compound; space group; system; method; mean surface energy γ [J m-2]; mean surface stress (f_xx + f_yy)/2 (tension positive) [N/m]
(01-11)-oriented Al4HfC4 surface; P-3m1; outermost layer Al, subsurface Al, HfC2, Al, Al and C and, on the other side, outermost layer C, subsurface Al; DFT-r2SCAN; 2.19; 0.3